First-principles data

Crystal	Symmetry	Case	experimental value	Theory	Remark	Computed electronic band gap [eV]
TaWIrNi5	Amm2	-	-	LDA	-	0.00
Na2BaSrB2O6	Cm	+2% biaxial strain parallel to (100), zero out-of-plane strain	-	r2SCAN	-	4.25
hexagonal CsNiF3	P63/mmc	spins alternating (0001) planes	-	SCAN0	-	8.34
Ti4CoCu3	I4mm	biaxial ε∥ = +1.6%, (001) plane	-	HSE06	-	0.00
C3H6N10O3	P1	at p = 2 GPa	-	r2SCAN+rVV10	-	1.26
Ba2ScBiN6	P4/mmm	uniaxial strain ε = +1.6% along [110]	-	HSE06	-	0.00
BaFe2Se4	I4/m	biaxial ε∥ = +1.5%, (001) plane	-	r2SCAN+rVV10	not the ground state	0.00
Mg5ZnSe5Te	P3	-	-	ωB97X	-	7.61
Au6Ga	R-3	-	-	HISS	-	0.00
CoRuF6	P312	-	-	r2SCAN	-	0.00
Mg2AsN3	Cmc21	shear strain of +2.25% between the [100] and [001] directions	-	r2SCAN	-	3.26
V2TiS4Se2	P3m1	-	-	rMS-RPBEl	-	0.00
BaTiH4	R-3m	-	-	HISS	-	0.00
beta-SiC	-	biaxial ε∥ = +2%, (111) plane	unstrained SiC (beta, F-43m): band gap = 2.4 eV	PBEsol	-	1.12
CdSc2Zr	P4/mmm	-	-	r2SCAN	-	0.00
ZnPbHg4S2Se4	Cm	-	-	r2SCAN0	-	1.79
La2PdPtGe2N2	P-4m2	+1.6% uniaxial strain along [110]	-	r2SCAN	-	0.00
InSc2Al4N7	R3m	on the lattice of InGa2Al4N7	-	r2SCAN-L	-	1.99
HfTaTeSSe2	Pm	biaxial ε∥ = +1.2%, (001) plane	-	rVV10	-	0.00
Ag8In2SnPbSb4	Cmmm	-	-	SG4	-	0.00
LuMn6Se8	Fm-3m	uniaxial strain ε = -1% along [111]	-	r2SCAN	not the ground state	0.00
L12 FePd3	Pm-3m	uniaxial strain ε = -2.4% along [110]	unstrained FePd3 (Pm-3m): band gap = 0 eV (a metal, no gap)	HISS	-	0.00
MoMnFeZn	F-43m	-4.5% biaxial strain in the (001) plane, other dimensions held	-	PBEsol+DMFT	-	0.00
Sr2CoAl	R3m	using the Sr2PdAl cell parameters	-	MS2	-	0.00
NiPt2Al4	C2/m	-	-	PBEsol	-	0.00
Hf2SnSSe5	P3m1	+2% biaxial strain parallel to (0001), zero out-of-plane strain	-	HSE06+D3	-	1.28
SrNiYTaO6	F-43m	-	-	B3LYP	-	3.68
CdZn2HgS4	I-4	-	-	sX-LDA	-	1.78
PuAl2	P6/mmm	-	PuAl2 (MgCu2 type, Fd-3m): band gap = 0 eV (metallic, no gap)	HISS	not the ground state	0.00
chalcopyrite-type CuPN2	-	biaxial ε∥ = +2.4%, (001) plane	-	HSEsol	-	3.33
CoRhNiAg	Cmm2	-	-	HSE06	-	0.00
Sr2Pd3CuBi4	P-4m2	uniaxial strain ε = -2.4% along [100]	-	PBEsol	-	0.00